First-principles data

Within rev-vdW-DF2, *CH$_3$C(CH$_2$)O + *O → *CH$_2$C(CH$_2$)O + *OH on Ru(10$\bar{1}$5) (remark: not checked against measurements) is found to have a reaction energy (each species adsorbed separately) of 0.06 eV.